hybrid DFT (HSE06) run on (110) Ir3CuAl4 surface (P4/mmm), 6.3 Å thick layer finished: density of states N(E) averaged over approximately EF ± 0.2 eV = 0.368 states/eV per atom
DFT (r2SCAN) run on CdGa2SnO6 (C2/c), (001) surface, 11.1 Å film finished: CBM depth below vacuum = 5.12 eV